With r2SCAN, we obtain for Al2CdGeAs4 [#111] a ρ_calc of 4.66 g/cm3, a formation energy ΔEcp relative to the most competing phases of 54 meV atom⁻¹, a cohesive energy Ec of 3.29 eV atom⁻¹ and a total DOS at the Fermi energy of 0.01 per eV per atom.

Calculations on Ga3Y14NaS12 [#8] with r2SCAN yield a ρ_calc of 4.63 g/cm3, a formation energy ΔEcp relative to the most competing phases of 25 meV atom⁻¹, a cohesive energy Ec of 5.38 eV atom⁻¹ and a total DOS at the Fermi energy of 0.23 per eV per atom.

With r2SCAN, we obtain for MnCuSe2 [#122] a ρ_calc of 5.17 g/cm3, a formation energy ΔEcp relative to the most competing phases of 29 meV atom⁻¹, a cohesive energy Ec of 3.59 eV atom⁻¹ and a total DOS at the Fermi energy of 0.44 per eV per atom.

With r2SCAN, we obtain for ScTlTeO6 [#150] a ρ_calc of 6.89 g/cm3, a formation energy ΔEcp relative to the most competing phases of -11 meV atom⁻¹ and a cohesive energy Ec of 4.66 eV atom⁻¹.